1. gas-phase reaction Sr(iPr-amd)2 → Sr(iPr-amd) + iPr-amd, iPr-amd: N,N'-diisopropylacetamidinato: ωB97M(2)//PBE0-D3(BJ) (remark: not checked against measurements) bond dissociation energy at 298 K (as an enthalpy) 399.3 kJ/mol
2. self-trapped-hole peroxide state (q = +2) in amorphous Ga$_{2}$O$_{3}$, charge +2, as a peroxide ion, with O bonded to Ga at 2.15 Å, Ga at 2.19 Å, and O bonded to Ga at 1.93 Å, Ga at 2.01 Å: DFT-r2SCAN (remark: a learned potential made the glass) O–O bond distance 1.488 angstrom, highest harmonic wavenumber of the defect with the host atoms frozen 836 cm^-1, mean q$_{Bader}$ of that O -0.70 e
3. AlIr [No. 221], isolated [111] wire in vacuum, 0.81 nm in diameter,, 20 atoms per unit cell, composition Al$_{10}$Ir$_{10}$: PBEsol + non-self-consistent spin-orbit coupling on rescaled r²SCAN geometries g(E$_{F}$), electronic density of states per atom at the Fermi level 0.573 states/(eV atom)
4. O vacancy near where Al$_{2}$O$_{3}$ meets the cation-terminated (001) face of In$_{0.5}$Ga$_{0.5}$As, 0.8 Å into the amorphous Al2O3 from interface 2, the lower cation-terminated (001) face of In0.5Ga0.5As against Al2O3, at a site bonded to 1 Al + 1 Ga + 1 In: DFT-r2SCAN (remark: one site in one model; shallow levels aren't counted; includes a wider rearrangement of the stack) thermodynamically stable charge state for all Fermi levels in the In$_{0.5}$Ga$_{0.5}$As gap 0.00 e
5. wurtzite aluminum nitride [No. 186], Pt$_{i}$, atoms exchanged with reservoirs of the pure elements: DFT-HSE06 (remark: a lower state may be missing; a hybrid suits this metal reservoir poorly; not checked against measurements) defect formation energy at mid-gap 7.32 eV, q minimizing the formation energy E$_{f}$(q) at E$_{F}$ = E$_{g}$/2 above the VBM 0.00 e, charge-state +4 formation energy (E$_{F}$ at the VB maximum) 2.97 eV, charge-state +3 formation energy (E$_{F}$ at the VB maximum) 3.42 eV, charge-state +1 formation energy (E$_{F}$ at the VB maximum) 5.50 eV, charge-state 0 formation energy (E$_{F}$ at the VB maximum) 7.32 eV
6. AlBr$_{2}$I on Al/Sc-terminated Al$_{3}$Sc(111): detailed balance with unit sticking on optB88-vdW//rev-vdW-DF2 (remark: the same calculation in rev-vdW-DF2 missed its lab check on binding energies; some starts fell apart, so it may be short-lived) log10 of the desorption rate constant in s⁻¹ at 200 °C -6.6, log10 of the desorption rate constant in s⁻¹ at 300 °C -2.6, log10 of the desorption rate constant in s⁻¹ at 400 °C 0.3
7. the aqueous cleavage of the Si-O bond of Si(OSiH3)2F-OSiH3 (a cluster model of SiO2) by HF2⁻ with NH4⁺, 3 further explicit waters, etchant at 1 mol/L, its parts already together, associative path: ωB97M-V/C-PCM//B3LYP-D4 (remark: this method missed its lab check) Δ‡G at 25 °C (greatest increase from the reactants or any preceding local minimum) 60.7 kJ/mol, log10 of the Eyring rate constant per bond (s⁻¹) at 25 °C and 1 M preassociated etchant 2.2
8. F⁻ + W channel in DEA to gaseous WF: PBE0-D3(BJ)//ωB97X-D3(BJ) (remark: not checked against measurements; a ground state's spin is unsure) thermodynamic threshold (T = 0 K) 2.03 eV
9. gas-phase SeI homolysis to Se and I: B2GP-PLYP-D3(BJ)//ωB97X-D3(BJ) (remark: not checked against measurements) bond cleavage energy at 0 K 1.93 eV
10. F_O in amorphous In-Ga-Zn-O (In:Ga:Zn = 1:1:2), fourfold oxygen site, bonds before substitution 1.94 and 2.00 Å to Zn, 2.12 Å to In and 2.14 Å to Ga, ε$_{F}$ at the CBM, ½F$_{2}$ and ½O$_{2}$ as references: DFT-HSE06 (remark: a learned potential made the glass; not checked against measurements; one site in one model) defect formation energy E^f[X^q] for q = -1 0.61 eV
11. gaseous WI6, name: tungsten hexaiodide: ωB97M-V//ωB97X-D3(BJ) (remark: not checked against measurements; far from the other functionals; probably a little low, as the bonds to iodine come out too short) VDE of the anion 4.59 eV
12. amorphous Al$_{2}$O$_{3}$ with 7.2 OH/nm², reaction O-H* + Ru(C6H6)(chd) → O-Ru(C6H6)(chd·H)* (Ru(C6H6)(chd) = (benzene)(1,3-cyclohexadiene)ruthenium), 1.11 nm² surface unit cell: optB88-vdW//r²SCAN+rVV10 (remark: r2SCAN+rVV10 missed its lab check on barriers; a lower path may exist; includes a surface proton's move; one patch of a glass that a learned potential made; other bonds change too; the slab has a lower form) activation barrier relative to the adsorbed state 0.83 eV
13. diamond-cubic Ge [Fd-3m], As on Ge's site next to As on Ge's site, at the measured lattice, charge 0, atom: As with 3 Ge at 2.47 Å, part of the defect: PBEsol ΔSCF on r²SCAN geometries (remark: such values missed their lab check; one k-point can split like atoms by about 0.3 eV; less sure, as charge may have moved towards the hole) As 3d binding energy minus that of arsenic substituting for germanium in charge state +1 -0.88 eV
14. zinc-blende GaAs [F-43m], V on Ga's site, neutral, 2 unpaired electrons, 1e20 defects/cm³: HSE06 (partly with r²SCAN force constants) + T-matrix and Boltzmann transport (remark: the same calculation in r2SCAN missed its lab check; leaves out scattering by the defect's spin or reorientation; from a small supercell, whose images affect the defect strongly) avg. phonon-defect relaxation rate 1/τ$_{def}$ (f = 0.5 THz) 0.023 ns⁻¹, avg. phonon-defect relaxation rate 1/τ$_{def}$ (f = 1 THz) 0.45 ns⁻¹, avg. phonon-defect relaxation rate 1/τ$_{def}$ (f = 1.5 THz) 3.3 ns⁻¹, avg. phonon-defect relaxation rate 1/τ$_{def}$ (f = 2 THz) 18 ns⁻¹, avg. phonon-defect relaxation rate 1/τ$_{def}$ (f = 3 THz) 16 ns⁻¹, avg. phonon-defect relaxation rate 1/τ$_{def}$ (f = 4 THz) 2.2 ns⁻¹
15. interstitial O in amorphous InGaZnO4 (cooled at 270 K/ps), at a site where it rests at charge 0 as a peroxide ion, with O bonded to Zn at 2.02 Å, Ga at 2.06 Å, and O bonded to Ga at 1.98 Å, Zn at 2.03 Å, Fermi level at the conduction band minimum, against ½O2: DFT-HSE06 (remark: a learned potential made the glass; not checked against measurements, and a related check on crystals missed; a single hole may be bound too weakly; one site in one model; includes a lasting rearrangement of the glass) defect formation energy E^f[X^q] for q = -1 -0.55 eV
16. pristine ruthenium (0001) substrate, Si atom (bonded to C and 3 Cl) of intact adsorbed Si(nPr)Cl3, coverage = 0.99/nm2: r²SCAN ΔSCF on r²SCAN+rVV10 geometries (remark: its lab check passed, but had no case like this; at best metastable, as a reacted form is lower) BE(Si 2p3/2) relative to the Fermi edge with single-line experimental calibration 102.79 eV
17. an adlayer of CH3O on Co(0001), 0.85 nm² cell: r²SCAN+rVV10//rev-vdW-DF2 (remark: not checked against measurements; a forced packing, past saturation) mean formation energy per adsorbate at 11.8 per nm², referenced to CH$_{4}$(g), H$_{2}$O(g) and H$_{2}$(g) 1.06 eV
18. vacuum-separated HfO$_{2}$ (211) slab containing 3 cation planes and constructed from the antipolar orthorhombic structure (space group Pbca), clean slab, indexed to a 10.0 × 5.2 × 5.0 Å bulk cell: r²SCAN+rVV10 (remark: not checked against measurements; the k-mesh can miss a band edge) E$_{ea}$ relative to the bulk conduction-band edge (mean of both sides) 2.74 eV
19. amorphous TiO$_{2}$ with 4.1 OH/nm², reaction BuPO3H2 → O2P(OH)Bu* + H* (by O-H scission; BuPO3H2 = butylphosphonic acid), A = 1.46 nm², P = 10 Pa: transition-state theory on optB88-vdW//r²SCAN+rVV10 (remark: r2SCAN+rVV10 missed its lab check on sticking probabilities; one patch of a glass that a learned potential made; the product can fall back, so it assumes a further step that takes 1 s) log10(r$_{net}$ / s⁻¹) per site at 150 °C, competing reactions neglected 1.2, log10(r$_{net}$ / s⁻¹) per site at 250 °C, competing reactions neglected 1.1, log10(r$_{net}$ / s⁻¹) per site at 350 °C, competing reactions neglected 0.8, log10(r$_{net}$ / s⁻¹) per site at 450 °C, competing reactions neglected -1.0
20. the reaction Ni(C2H5)Cl* + H* → NiCl* + C2H6* on Al/Ni-terminated NiAl(110): r²SCAN+rVV10//rev-vdW-DF2 (remark: this method puts whole depositions too far uphill) reaction energy at infinite separation of the adsorbed species 0.04 eV
21. In adatom on free-standing DV-graphene with 4 rim C atoms exchanged for N, at the relaxed adatom position: r²SCAN+rVV10 Bader charge on the In atom 0.94 e, shortest In–N interatomic distance 2.31 angstrom
22. bare Cu(111), Zr atom (bonded to 4 Br, and to 3 Cu of the surface) of intact adsorbed ZrBr4, coverage 1.14 per nm²: r²SCAN ΔSCF on r²SCAN+rVV10 geometries (remark: not checked against measurements; less sure for a transition metal in a compound) E$_{B}$(Zr 3d5/2) + Φ(adsorbate-free surface) − E$_{B}$(Zr 3d5/2 of Zr bonded to 4 Br in gas-phase ZrBr$_{4}$) -3.49 eV, Zr 3d5/2 BE shift due to initial-state effects, relative to Zr with bonds to 4 Br in ZrBr$_{4}$ vapor, with the adsorbate-free surface's WF added -0.43 eV, screening contribution to the Zr 3d5/2 binding energy shift with respect to Zr bound to 4 Br in gaseous ZrBr$_{4}$, with the work function of the adsorbate-free surface added -3.06 eV
23. amorphous indium gallium zinc oxide with an atomic ratio of In:Ga:Zn = 4:1:1, O atom (bonded to 3 In and 1 Zn; 3.67 Å from the defect) at an O vacancy (charge +2; the missing O was bonded to 2 In, 1 Ga and 1 Zn; nearest metals Ga at 2.3 Å, In at 2.3 Å, In at 2.5 Å, Zn at 2.7 Å and In at 3.6 Å): DFT-r2SCAN (remark: not checked against measurements; a learned potential made the glass; includes a lasting rearrangement of the glass; without the cell's charged background, about 0.2 eV higher per unit of positive charge; with the core hole its sign may differ) initial-state O 1s binding energy relative to the average for oxygen in the defect-free film 0.34 eV, initial-state oxygen 1s core-electron binding energy minus that of the same atom without the defect 0.22 eV
24. aqueous cleavage of the Ge-Ge bond of Ge(GeH3)(OH)2-GeH3 (a cluster model of germanium) by acid hydrolysis with H3O⁺, with 3 extra water molecules treated explicitly, 1 mol L⁻¹ etchant, direct pathway involving no adduct: B3LYP-D4/C-PCM (remark: this method missed its lab check; probably too high, as the hydronium must stay beside the bond; ωB97M-V's barriers for Ge and SiGe are far above those from measured etch rates) rise in G at 25 °C evaluated between the same two points as the ωB97M-V barrier 178.4 kJ/mol